We ran DFT-HSE06 on H_O (one H on an O site) in amorphous In-Ga-Zn oxide with In:Ga:Zn = 3:1:2 (mean over 3 sites with 3 In around the site, Fermi level at the conduction band minimum, against ½O2 and ½H2) (remark: a learned potential made the glass; not checked against measurements) and found that its charged-state formation energy (q = +1) is 2.74 eV. We ran RPBE//rev-vdW-DF2 on Cu(C2H5)(ads) → Cu(C2H4)(ads) + H(ads) on the Cu(111) surface (remark: the barrier may be too low, as DFT didn't follow the whole path) and found that its forward barrier E_a,fwd, referenced to the adsorbed reactant is 0.95 eV. When MoO2I2(ads) → MoOI2(ads) + O(ads) on the Mo(111) surface is calculated with harmonic transition-state theory on rev-vdW-DF2 (remark: this method missed its lab check on barriers; a bond is so stretched that an adsorbate may be little more than its pieces; it probably has a faster way to split), the log10(k_1/s⁻¹), forward step, T = 200 °C is 6.5, the log10(k_1/s⁻¹), forward step, T = 300 °C is 7.7 and the log10(k_1/s⁻¹), forward step, T = 400 °C is 8.5. When the reaction Ru(cod)(CO)3(g) + 19/2 O2(g) → Ru(s) + 11 CO2(g) + 6 H2(g) (cod: 1,5-cyclooctadiene) is calculated with optB88-vdW//rev-vdW-DF2 (remark: this method missed its lab check, putting depositions too far uphill), the electronic contribution to the reaction energy is -38.26 eV, the reaction Gibbs energy at 200 °C with all gaseous species at partial pressures of 1 bar is -42.69 eV, the reaction Gibbs energy at 300 °C with all gaseous species at partial pressures of 1 bar is -43.44 eV and the reaction Gibbs energy at 400 °C with all gaseous species at partial pressures of 1 bar is -44.20 eV. When the reaction HCOOH* → COOH* + H* on Ir(111) precovered with 11.6 F per nm² (1.03 nm² cell) is calculated with r2SCAN+rVV10//rev-vdW-DF2 (remark: not checked against measurements), the reaction energy with each species adsorbed separately is -0.33 eV. When tetrakis(dimethylamido)molybdenum adsorbed on a full inhibitor layer of (dimethylamino)trimethylsilane (bound by SiMe3(NMe2) + H* → SiC3H9* + C2H7N; 2.8 per nm²) on amorphous SiO2 with 4.1 OH per nm² (1.45 nm² cell, gas at 10 Pa) is calculated with transition-state theory on r2SCAN+rVV10 (remark: not checked against measurements; one patch of a glass that a learned potential made; the slab has a lower form; with estimated vibrations), the log10 θ_eq of the intact molecule at 250 °C, neglecting reactions is -10.7. We ran HSE06 (partly with r2SCAN force constants) + T-matrix and Boltzmann transport on boron at a substitutional site in cubic diamond (C) (neutral charge state with 1 unpaired electron) (remark: the same calculation in r2SCAN missed its lab check; leaves out scattering by the defect's spin or reorientation; the change in the bonds probably reaches beyond the atoms calculated; rough, as its electronic state depends on the k-points; the force constants are rough) and found that its lattice heat conductivity for 1 × 10¹⁷ defects per cubic centimetre at 300 K is 2610 W/(m·K), its k_L (300 K, defect conc. 1e18 cm⁻³) is 2580 W/(m·K), its lattice thermal conductivity κ_l (300 K, 1e19 defects/cm³) is 2310 W/(m·K), its phononic thermal conductivity at 300 K with 1 × 10²⁰ defects per cubic centimeter is 1410 W/(m·K) and its 300 K lattice thermal conductivity at a defect density of 1E21 cm-3 is 536 W/(m·K). When a pair made of gallium at a substitutional site and an iron interstitial defect in Si (charge +1, spin 2, about Cs symmetry, nucleus: Si with 4 Si at 2.36 to 2.42 Å and 1 Fe at 2.72 Å, 2.72 Å from the atom with the most spin) is calculated with r2SCAN on HSE06 geometries, the integrated spin magnetization in the atom's Voronoi volume is 0.034 electrons.